Calculated properties

Within RPBE ΔSCF on r²SCAN+rVV10 geometries, a surface Ni atom (bonded to 4 Si, and to C of the adsorbate; level with the adsorbate-free surface's top heavy atom) beside reacted EtCOOH (split into C3H5O (on Ni and Si) and OH (on Si)) on bare NiSi(010), in the setting Pnma, whose b is the shortest axis (coverage 0.89 per nm²) (remark: its lab check passed, but had no case like this; the thin slab distorts; the surface is metastable, as it has a lower form; other products may be lower) is found to have a XPS chemical shift of Ni 2p3/2 from the substrate component of -0.72 eV.